monoclinic AuAgK2S2 (C2/m) / DFT-PBEsol / frequency of the lowest Γ-point optical mode (negative values denote imaginary frequencies): 55.40 cm^-1
triclinic Cu13Au2 (P-1) / EAM (force field) / frequency of the lowest Γ-point optical mode (negative values denote imaginary frequencies): 83.41 cm^-1
tetragonal NbTiO4 (I4_1md) / DFT-PBEsol / frequency of the lowest Γ-point optical mode (negative values denote imaginary frequencies): 38.51 cm^-1
rhombohedral Al3InAs2Sb2 (R3m) / DFT-PBEsol / frequency of the lowest Γ-point optical mode (negative values denote imaginary frequencies): 38.72 cm^-1
triclinic GaPd8Te2 (P-1) / PET-OMAD-S (machine-learned potential) / frequency of the lowest Γ-point optical mode (negative values denote imaginary frequencies): 30.62 cm^-1
rhombohedral Hf2PSe2 (R-3m) / rVV10 / frequency of the lowest Γ-point optical mode (negative values denote imaginary frequencies): 69.87 cm^-1
rhombohedral Cu2NiBa (R-3m) / PET-OMat-S (machine-learned potential) / frequency of the lowest Γ-point optical mode (negative values denote imaginary frequencies): 48.12 cm^-1
Pd8Te (I4/mmm) / PET-MAD-S 1.6 (machine-learned potential) / frequency of the lowest Γ-point optical mode (negative values denote imaginary frequencies): 68.73 cm^-1
orthorhombic Zn5Pd6Y (Cmmm) / DFT-PBEsol / frequency of the lowest Γ-point optical mode (negative values denote imaginary frequencies): 83.27 cm^-1
triclinic Sn2CuLa8 (P-1) / PET-OMAD-S (machine-learned potential) / frequency of the lowest Γ-point optical mode (negative values denote imaginary frequencies): 42.69 cm^-1
trigonal Sn2CuPd (P-3m1) / MACE-MPA-0 (machine-learned potential) / frequency of the lowest Γ-point optical mode (negative values denote imaginary frequencies): 103.7 cm^-1
tetragonal NiPt2W (I4/mmm) / EAM (force field) / frequency of the lowest Γ-point optical mode (negative values denote imaginary frequencies): 99.82 cm^-1
rhombohedral In4AuSb (R-3m) / PET-MAD-S 1.6 (machine-learned potential) / frequency of the lowest Γ-point optical mode (negative values denote imaginary frequencies): 16.32 cm^-1
orthorhombic Ca2CdAsBi (Cmc2_1) / DFT-PBEsol / frequency of the lowest Γ-point optical mode (negative values denote imaginary frequencies): 40.49 cm^-1
cubic InCuPdHf (F-43m) / DFT-PBEsol / frequency of the lowest Γ-point optical mode (negative values denote imaginary frequencies): 114.5 cm^-1
rhombohedral Ni2BaSi (R-3m) / DFT-PBEsol / frequency of the lowest Γ-point optical mode (negative values denote imaginary frequencies): 58.16 cm^-1
hexagonal GaZnBa (P6_3/mmc) / DFT-PBEsol / frequency of the lowest Γ-point optical mode (negative values denote imaginary frequencies): 53.62 cm^-1
monoclinic Cu3NiPt2 (C2/m) / PET-OMat-S (machine-learned potential) / frequency of the lowest Γ-point optical mode (negative values denote imaginary frequencies): 83.02 cm^-1
tetragonal AlPd2Y2 (P4/mbm) / SevenNet-0 (machine-learned potential) / frequency of the lowest Γ-point optical mode (negative values denote imaginary frequencies): 22.98 cm^-1
rhombohedral Bi2S2Se (R-3m) / rVV10 / frequency of the lowest Γ-point optical mode (negative values denote imaginary frequencies): 41.41 cm^-1
tetragonal Rh8Ru (I4/mmm) / DFT-PBEsol / frequency of the lowest Γ-point optical mode (negative values denote imaginary frequencies): 150.1 cm^-1
hexagonal In8Co (P-62m) / PET-OMat-S (machine-learned potential) / frequency of the lowest Γ-point optical mode (negative values denote imaginary frequencies): 41.39 cm^-1
orthorhombic PdCs2S2 (Cmc2_1) / PET-OMAD-S (machine-learned potential) / frequency of the lowest Γ-point optical mode (negative values denote imaginary frequencies): 13.75 cm^-1
Y2HfN3 (I4/mmm) / DFT-PBEsol / frequency of the lowest Γ-point optical mode (negative values denote imaginary frequencies): 143.5 cm^-1
TiTaMoRh (F-43m) / PET-OMAD-S (machine-learned potential) / frequency of the lowest Γ-point optical mode (negative values denote imaginary frequencies): 158.3 cm^-1
MgZr2Pt (P4mm) / DFT-PBEsol / frequency of the lowest Γ-point optical mode (negative values denote imaginary frequencies): 112.3 cm^-1
hexagonal AlNb4SiC2 (P-6m2) / MACE-MPA-0 (machine-learned potential) / frequency of the lowest Γ-point optical mode (negative values denote imaginary frequencies): 82.09 cm^-1
tetragonal Al2Rh3W (P4/mmm) / PET-OMat-S (machine-learned potential) / frequency of the lowest Γ-point optical mode (negative values denote imaginary frequencies): 104.6 cm^-1
tetragonal In2K3Br5 (I4/mmm) / PET-OMat-S (machine-learned potential) / frequency of the lowest Γ-point optical mode (negative values denote imaginary frequencies): 17.30 cm^-1
monoclinic W5Ta (C2/m) / PET-MAD-S 1.6 (machine-learned potential) / frequency of the lowest Γ-point optical mode (negative values denote imaginary frequencies): 124.1 cm^-1
Pt2B (Fddd) / DFT-PBEsol / frequency of the lowest Γ-point optical mode (negative values denote imaginary frequencies): 37.70 cm^-1
orthorhombic Zn3Mg2S4Se (Imm2) / DFT-PBEsol / frequency of the lowest Γ-point optical mode (negative values denote imaginary frequencies): 47.48 cm^-1